First-principles data

| Compound | Case | Method | Remark | Initial-state O 1s binding energy relative to the average for oxygen in the defect-free film [eV] | Initial-state oxygen 1s core-electron binding energy minus that of the same atom without the defect [eV] |
|---|---|---|---|---|---|
| amorphous InGaZnO_x (In/Ga/Zn molar ratio 4/2/3) | O atom (bonded to 2 In, 1 Ga and 1 Zn; 2.73 Å from the defect) at an O vacancy holding one H (charge -1; as H on metal; the missing O was bonded to 1 In, 1 Ga and 2 Zn; nearest metals Ga at 1.7 Å, Zn at 1.9 Å, Zn at 1.9 Å, In at 2.6 Å and Ga at 3.2 Å) | r²SCAN | not checked against measurements; a learned potential made the glass; metals trap two of the electrons, and in HSE06 such forms are almost never as stable as charge +1; without the cell's charged background, about 0.2 eV higher per unit of positive charge; with the core hole its sign may differ | 0.24 | -0.23 |
| In-Zn-O in the amorphous phase (In:Zn at. ratio 1:5) | O atom (bonded to 1 In and 3 Zn; 3.04 Å from the defect) at interstitial H (charge -1; as a hydroxyl; nearest metals Zn at 2.4 Å, Zn at 2.4 Å, Zn at 2.5 Å, Zn at 2.6 Å and Zn at 2.6 Å) | r²SCAN | not checked against measurements; a learned potential made the glass; it may ionize in a larger cell; metals trap two of the electrons, and in HSE06 such forms are almost never as stable as charge +1; includes a lasting rearrangement of the glass; without the cell's charged background, about 0.2 eV higher per unit of positive charge; with the core hole its sign may differ | 0.51 | 0.04 |